[B3LYP-D4/C-PCM with no outer waters] [B(C₂O₄)(OH)₂]⁻ in aqueous solution, tetrahedral, singlet, ligand bound by 2 carboxyl O; ligand, in any protonation state: oxalate: B–O coordination distance for the bound carboxyl group = 1.544 Å, r(B-OH) = 1.423 Å